CaLaRh (No. 156) by r2SCAN+rVV10 => average Bader charge of Ca 1.15 e, average Bader charge of La 0.76 e, average Bader charge of Rh -1.91 e
Nb3AsSe3 (No. 176) by r2SCAN meta-GGA => density of states at the Fermi level 0.53 per eV per atom
NiPtSb (No. 11) by r2SCAN meta-GGA => V/N 16 Å^3/atom
YPd14Sb (No. 123) by r2SCAN meta-GGA => real part of the dielectric function at 633 nm -8.3, imaginary part of the dielectric function at 633 nm 19